We ran optB86b-vdW on Sn2SeS (space group Pmc2_1) and found that its magnetic moment per atom is 0.00 μ_B/atom.

We ran r2SCAN+rVV10 on TiNbMo (space group Fmm2) and found that its E_f is -0.02 eV atom⁻¹.

When the (102) surface of PbTiO3 (space group Amm2) is calculated with r2SCAN+rVV10, the surface energy γ is 1.21 J/m².

We ran DFT (r2SCAN) on MgCu2Ge2 (space group I4/mmm) and found that its K_0 is 94 GPa.

When the Vac_Te^{×} defect in CdIn3AsTe4 (space group P1) (tellurium chemical potential at its upper limit) is calculated with r2SCAN+rVV10, the energy of formation is 1.98 eV.

When the Fe_i defect in Bi2Mg4O9 (space group P-3c1) is calculated with DFT (r2SCAN), the ΔV_rel(Fe_i) is 17.4 Å3 and the Fe-induced change in net cell magnetic moment (one atom added) is 2.06 μB.

When a (10-14)-oriented surface of ilmenite-type zinc metatitanate is calculated with DFT (r2SCAN), the surface energy γ is 0.91 J/m².

When TlAsO2 (space group Cc) is calculated with r2SCAN+rVV10, the modulus of elasticity in shear is 9 GPa and the Young's modulus of elasticity is 25 GPa.

We ran DFT (r2SCAN) on the (114) surface of Ti2Ta3Mo4 (space group I4/mmm) and found that its electron work function is 4.20 eV.

We ran DFT (r2SCAN) on FeCoAl2 (space group P4/mmm) and found that its theoretical density is 5.97 g/cc, its energy relative to the most stable decomposition products is 44 meV per atom, its energy of cohesion is 4.49 eV atom⁻¹ and its density of states at the Fermi level is 0.44 per eV per atom.

When Si2TeS (space group Pmc2_1) is calculated with hybrid DFT (HSE06), the calculated bandgap is 0.00 eV.

When Li24Nb7MoO32 (space group Cm) is calculated with DFT (r2SCAN), the K_0 is 104 GPa.

When La2SiO4Se (space group Pbcm) is calculated with r2SCAN+U, at the ground state's structure, the estimated energy separation from the Ce³⁺ 5d state to the conduction band minimum is 0.61 eV.

When BaGa2Se4 (space group Cccm) is calculated with HISS, the HISS-predicted energy gap is 3.19 eV and the calculated smallest vertical gap relative to the band gap E_g, both from HISS is 0.11 eV.

We ran hybrid DFT (HSE06) on white elemental phosphorus (space group P-1) and found that its calculated minimum direct band gap is 3.80 eV. Measurements on it find a band gap of 1.9 eV (fibrous red phosphorus).

When Ag2InGaTe2Se2 (space group C2) is calculated with r2SCAN+rVV10, without spin-orbit coupling, averaged at 300 K, over all directions, the average effective mass of holes is 0.67 m_0.